| Compound | Symmetry | Method | Lowest zone-center optical phonon frequency (negative if imaginary) [1/cm] |
|---|---|---|---|
| Hg₄SSeTe₂ | I4̄2m | r²SCAN | 12.79 |
| Hf₃PdRu₂ | P4/mmm | SevenNet-l3i5 (machine-learned potential) | 32.68 |